First-principles data

| compound | system | functional | remark | initial-state N 1s binding-energy shift from the perfect crystal (mean over 2 atoms 4.1 Å from the defect's centre) [eV] |
|---|---|---|---|---|
| AlN | Hf–H defect pair (Hf_Al–Hᵢ), charge 0 | r²SCAN | such values missed their lab check | -0.15 |